Task: estimate the a hydrogen-like model (on r2SCAN's band mass) result for interstitial K in Cs2PdC2 (space group P-3m1) (remark: a hydrogen-like estimate).
Answer: donor energy level below the bottom of the conduction band 0.06 eV and ionization energy of the deepest defect level, measured from the nearer band edge 0.06 eV